Q: What does r²SCAN+rVV10 give for Al<sub>3</sub>Ge<sub>2</sub>RhSc<sub>3</sub> (P-62m)?
A: The shear modulus G is 85 GPa and the tensile modulus is 204 GPa.

Q: What does r2SCAN give for Ge<sub>2</sub>Mn<sub>2</sub>Th (I4/mmm)?
A: The shear modulus G is 64 GPa and the tensile modulus is 158 GPa.

Task: estimate the LDA result for Y8C3O2 (C2/m).
Answer: shear modulus G 56 GPa and tensile modulus 140 GPa

Task: estimate the PBEsol result for FeMn<sub>2</sub>Si (F-43m).
Answer: shear modulus G 161 GPa and tensile modulus 403 GPa

Q: What does r2SCAN give for Al<sub>3</sub>FeSc<sub>4</sub> (Im-3m)?
A: The shear modulus G is 55 GPa and the tensile modulus is 134 GPa.

Task: estimate the r2SCAN result for Co<sub>3</sub>Cs<sub>2</sub>S<sub>4</sub> (Ibam).
Answer: shear modulus G 20 GPa and tensile modulus 50 GPa

Task: estimate the r²SCAN+rVV10 result for CdMg<sub>2</sub>Se<sub>2</sub>Te (P6<sub>3</sub>mc).
Answer: shear modulus G 15 GPa and tensile modulus 40 GPa

Q: What does r²SCAN+rVV10 give for Bi<sub>2</sub>Pb<sub>2</sub>S<sub>5</sub> (Pnma)?
A: The shear modulus G is 15 GPa and the tensile modulus is 40 GPa.

Q: What does r²SCAN+rVV10 give for Lu3Pt4 (R-3)?
A: The shear modulus G is 37 GPa and the tensile modulus is 103 GPa.

Task: estimate the r2SCAN result for Cr<sub>3</sub>Ge<sub>2</sub>V<sub>3</sub> (R32).
Answer: shear modulus G 125 GPa and tensile modulus 276 GPa

Q: What does r2SCAN give for Bi8IrSi7O28 (P1)?
A: The shear modulus G is 38 GPa and the tensile modulus is 94 GPa.

Task: estimate the r2SCAN result for AlN<sub>2</sub>Zr<sub>3</sub> (P6<sub>3</sub>/mmc).
Answer: shear modulus G 123 GPa and tensile modulus 300 GPa

Q: What does r2SCAN give for LiHgAsO4 (Cmcm)?
A: The shear modulus G is 19 GPa and the tensile modulus is 53 GPa.

Q: What does PBEsol give for ScAgIn2 (P4/mmm)?
A: The shear modulus G is 39 GPa and the tensile modulus is 100 GPa.

Q: What does r²SCAN+rVV10 give for SmAuSb2 (P4/nmm)?
A: The shear modulus G is 33 GPa and the tensile modulus is 87 GPa.

Q: What does r2SCAN give for HfN<sub>3</sub>Ta (Pnma)?
A: The shear modulus G is 155 GPa and the tensile modulus is 395 GPa.

Q: What does r2SCAN give for Si<sub>3</sub>Ta<sub>4</sub>V (I4/mcm)?
A: The shear modulus G is 126 GPa and the tensile modulus is 318 GPa.

Task: estimate the r2SCAN result for Cd<sub>8</sub>Dy (I4/mmm).
Answer: shear modulus G 20 GPa and tensile modulus 54 GPa

Q: What does r2SCAN give for SrZn<sub>2</sub> (Imma)?
A: The shear modulus G is 16 GPa and the tensile modulus is 42 GPa.

Q: What does r²SCAN+rVV10 give for AgNb<sub>2</sub>Te<sub>4</sub> (C2/m)?
A: The shear modulus G is 20 GPa and the tensile modulus is 54 GPa.

Q: What does r²SCAN+rVV10 give for Ag2SnTe3 (Imm2)?
A: The shear modulus G is 11 GPa and the tensile modulus is 32 GPa.

Task: estimate the r²SCAN+rVV10 result for RbAlO2 (Fd-3m).
Answer: shear modulus G 47 GPa and tensile modulus 122 GPa

Q: What does r2SCAN give for Au<sub>2</sub>BaS<sub>2</sub> (I4<sub>1</sub>/amd)?
A: The shear modulus G is 10 GPa and the tensile modulus is 28 GPa.

Task: estimate the r2SCAN result for Al<sub>2</sub>Si<sub>2</sub>Sr (P-3m1).
Answer: shear modulus G 44 GPa and tensile modulus 107 GPa